## Mo-Rh-Sn compound MoRh₆Sn (No. 123), tin-site germanium, 1 in 4
r²SCAN+SOC results
remark: doubtful: it includes the strain energy of another functional's geometry
substitution energy: 0.2 eV

## cesium silver niobium sulfide (Cs₂AgNbS₄) (No. 2), silver-site cadmium, 1 in 4
r²SCAN results
substitution energy: 0.6 eV